Computed values

| crystal | space group | system | functional | remark | result |
|---|---|---|---|---|---|
| pristine Cu(111) | - | reaction [C4H9S]* + Ru(tmm)(CO)3 → [C4H9S]Ru(tmm)(CO)2* + CO (Ru(tmm)(CO)3 = tricarbonyl(trimethylenemethane)ruthenium) at a full inhibitor layer of diethyl sulfide (bound by Et2S → C4H9S* + ½ H2; 2.7 per nm²), 1.48 nm² supercell | r2SCAN+rVV10 | not checked against measurements; an unconfirmed saddle | transition-state energy (relative to the separated reactants) 1.23 eV; activation barrier (from the adsorbed state) 1.62 eV |
| Pt2Al3 | P-3m1 | - | RPBE + Boltzmann transport | the same calculation in r2SCAN missed its lab check | phonon-limited resistivity at 373 K (along a) 7.59 μΩ cm; phonon-limited resistivity at 373 K (along c) 13.5 μΩ cm; phonon-limited resistivity at 373 K (averaged over directions) 8.89 μΩ cm |
| an isolated pair of neutral Al and V atoms | - | lowest electronic state found, positive if the V end is positive | scalar-relativistic r2SCAN | - | dipole moment (0.45 Å apart) 4.98 D; dipole moment (0.5 Å apart) 4.76 D; dipole moment (0.6 Å apart) 3.84 D; dipole moment (0.7 Å apart) 2.22 D; dipole moment (0.8 Å apart) 2.00 D; dipole moment (0.9 Å apart) 1.85 D |
| an N dangling bond (backed by two Si) near the interface of Si3N4 on the polar faces of GaN | - | 2.7 Å into the amorphous Si3N4 from interface 1, the Ga face, (0001), of GaN against Si3N4, total charge 0, reaction: N• + H2 → N-H + H | r2SCAN+rVV10 | one path at one site in one model; the released atom ends up bonded, not free; not checked against measurements | forward barrier 0.32 eV; reverse barrier 1.79 eV; reaction energy (final less initial state) -1.47 eV |
| dried amorphous SiO2, with strained, exposed Si and 1.4 free OH per nm² | - | reaction Si3H8 → SiH(SiH3)2* + H* (opening one of the surface's Si-O bonds), 1.45 nm² cell | r2SCAN+rVV10 | not checked against measurements; one patch of a glass that a learned potential made; the slab has a lower form | reaction energy (from the separated reactants to the adsorbed products) -1.72 eV |
| adsorbed SiHI on the Si-terminated (011) facet of PtSi (axes chosen so that b < a < c) | - | - | r2SCAN+rVV10//rev-vdW-DF2 | the same calculation in rev-vdW-DF2 missed its lab check | formation energy (against SiH4(g), HI(g) and H2(g)) -1.50 eV |
| 4H-SiC | P63mc | C on Si's site next to O on C's site, in its lowest form at each charge | r2SCAN | not checked against measurements | transition level above valence band (+2/+1) 0.91 eV; pressure coefficient of the transition level's height above the valence band (+2/+1) 4 meV/GPa; pressure coefficient of the transition level's depth below the conduction band (+2/+1) -1 meV/GPa |
| hydrogenated amorphous silicon (a-Si:H) containing 10% hydrogen (H₁₂Si₁₀₈ supercell) | - | one CO2 molecule, site of lowest insertion energy in one supercell, nearest atom of the unperturbed glass 2.8 Å from its center, tightest contact O–Si 2.87 Å | PBE0-D3(BJ) on r2SCAN+rVV10 geometries | not checked against measurements; a learned potential made the glass; for the intact gas, which may also react with the glass | solution energy (from the free gas, negative if bound) 0.47 eV |
| InGaZnO₄ (indium gallium zinc oxide) | No. 10 | In-site Hf next to Zn-site Li, cation-ordered structure, lowest-energy configuration for each charge state | HSEsol | the pair may not be bound; one charge would lose its carrier to a band; not checked against measurements | transition level above valence band (+2/+1) -0.04 eV; pressure coefficient of the transition level's height above the valence band (+2/+1) -26 meV/GPa; pressure coefficient of the transition level's depth below the conduction band (+2/+1) 48 meV/GPa |
| free-standing ZrO₂ slab (parent phase: polar orthorhombic Pca21, orientation: (111), cation layers: 10) | - | c as polar axis, positive polar surface functionalized with OH⁻ and negative one with H⁺, areal density 1 per 46 Å² each | r2SCAN+rVV10 | not checked against measurements; sensitive to the arrangement of H | vacuum level at the polarization's positive face minus that at its negative face 0.62 eV; change in ionisation energy from the bare film (from the bulk band edge, mean of both faces) -0.76 eV |
| amorphous Si₃N₄ with surface densities of 4.3 NH₂ and 4.3 NH per nm² | - | reaction N-H* + HfCl4 → N-HfCl3* + HCl at a full inhibitor layer of hexafluoroacetylacetone (enol) (bound by Hhfac + NH2* → C5HO2F6* + NH3; 1.7 per nm²), less one molecule per cell,, in-plane cell area 1.16 nm², pressure of the gas 10 Pa | transition-state theory on optB88-vdW//r2SCAN+rVV10 | not checked against measurements; an unconfirmed saddle; its edge-sharing tetrahedra may be unusually reactive; one patch of a glass that a learned potential made; the slab has a lower form; with estimated vibrations | Arrhenius activation energy of the reaction from the adsorbed state (250 °C) 1.30 eV; log10 of the rate constant of the reaction from the adsorbed state in s⁻¹ (250 °C) 0.5; log10 of the reaction probability per collision (250 °C) -0.4 |
| gas-phase dissociative ionization e⁻ + Cu(dmap) → Cu + dmap⁺ (rearranged) + 2 e⁻ | - | dmap: 1-dimethylamino-2-propoxo | B2GP-PLYP-D3(BJ)//ωB97X-D3(BJ) | not checked against measurements | thermochemical threshold energy at 0 K 7.91 eV |
| gas-phase dissociative ionization e⁻ + GaMe2(OtBu) → GaMe(OtBu)⁺ + CH3 + 2 e⁻ | - | - | ωB97M-V//ωB97X-D3(BJ) | not checked against measurements | thermochemical threshold energy at 0 K 9.42 eV |
| one arsenic atom incorporated on the cobalt sublattice of CoAl at 2.1 Å below the Al/Co-terminated (110) face | - | - | rev-vdW-DF2 | metastable, as a structure with a displaced host atom lies over 1 eV lower | height of As above the clean surface's top atoms -1.57 Å; displacement of As from the lattice site 0.61 Å; distance from As to the nearest Co 2.39 Å; distance from As to the nearest Al 2.54 Å; Bader charge of As -1.06 e; largest displacement of a host atom 0.67 Å |
| TaSi₂ (tantalum silicide) | No. 180 | Si-site Mn | PBEsol on r2SCAN geometries | not checked against measurements | solution energy (against bulk Mn and bulk Si) 1.42 eV |
| intermetallic NbRh | No. 51 | - | RPBE | not checked against measurements; the lattice has imaginary phonons at 295 K in one or more functionals | Fermi surface area summed over both spins 37.2 Å⁻²; mean Fermi velocity 4.60 ×10⁵ m/s; density of states at the Fermi level 0.904 states/(eV atom) |